Simulation summary

[DFT (r2SCAN)] Ca3Rh4Ga2 [#12]: N_3d(EF) of Ca in states/(eV·Ca atom) = 0.12, N_4d(EF) of Rh in states/(eV·Rh atom) = 0.58, N_4s(EF) of Ga in states/(eV·Ga atom) = 0.042, N_4p(EF) of Ga in states/(eV·Ga atom) = 0.34